Computed values

Compound	Space group	Theory	Net magnetic moment [μB/atom]
Nb12Li11CsO24	P-3	DFT-r2SCAN	0.0
NaLi4CuAs2	P63mc	DFT-r2SCAN	0.0
SnNa2Cs2Si11As10P2	P1	DFT-r2SCAN	0.0
NiZnNa2O4	P4_122	DFT-r2SCAN	0.0